Formula  System  Method  Remark  Result
reaction Al(iPr-amd)(CH3)2* → Al(iPr-amd)(CH3)* + CH3* on Al-terminated NiAl(100)  iPr-amd: N,N'-diisopropylacetamidinate  optB88-vdW//rev-vdW-DF2  the same calculation in rev-vdW-DF2 missed its lab check  E_TS − E_IS, with the adsorbed reactant as initial state 0.45 eV; E_TS − E(gas-phase reactant) -1.89 eV
elementary reaction WO2Cl2* → WO2Cl* + Cl* on Si-terminated WSi2(112) (tetragonal phase) at a preadsorbed Si coverage of 14.5 nm⁻²  surface cell area 1.24 nm²  RPBE//rev-vdW-DF2  the surface itself rearranges; the search may have missed a lower arrangement of the layer  E_TS − E_IS, with the adsorbed reactant as initial state 0.76 eV